| crystal | space group | case | theory | remark | result |
|---|---|---|---|---|---|
| (11$\bar{2}$0)-oriented rhombohedral AgAl$_3$Cu$_3$ surface | R3m | 5.5 Å thin film | DFT (LDA) | doubtful: it includes the strain energy of another functional's geometry | surface energy σ 1.30 J/m² |
| (0 0 1)-oriented orthorhombic Br$_2$Cl$_2$CuRb$_2$ surface | Cmce | 7.1 Å thin film | DFT-r2SCAN | - | maximum spin magnetic moment on a single atom 0.516 Bohr magnetons |
| orthorhombic Ca$_2$MgO$_3$ | Immm | P-on-O substitution (PO) (site 2 of 2), sublattice concentration 1/15 | DFT-HSE06 | - | ΔE$_{sub}$ 6.82 eV |
| NaNiO2 | Pmmn | (010) surface, 6.8 Å film | DFT-HSE06 | doubtful: the run may have ended in a false, metastable or unconverged electronic or spin state | magnetic moment 0.08 μ_B/atom |
| trigonal Ba$_3$NaO$_9$Ru$_2$ | P$\bar{3}$m1 | - | DFT (LDA) | - | average DOS within approximately ±0.4 eV of the Fermi level 0.626 states/eV per atom |
| (0 1 0)-oriented orthorhombic MoTi surface | Pmmn | 4.4 Å thin film | BLYP | - | average DOS within approximately ±0.2 eV of the Fermi level 1.285 states/eV per atom |
| (0 1 0)-oriented orthorhombic Al$_5$Cu$_2$Ir$_2$Ni surface | Amm2 | 6.3 Å thin film | r2SCAN+rVV10 | - | average DOS within approximately ±0.2 eV of the Fermi level 0.289 states/eV per atom |
| (10$\bar{1}$0)-oriented hexagonal BaCu$_2$In surface | P6$_3$/mmc | 11.7 Å thin film | DFT-r2SCAN | - | surface energy σ 0.92 J/m² |